Simulation summary

1. hexagonal Mn3Ge: LDA, by a search for non-collinear orders net moment with spins free to turn 0.00 μB per formula unit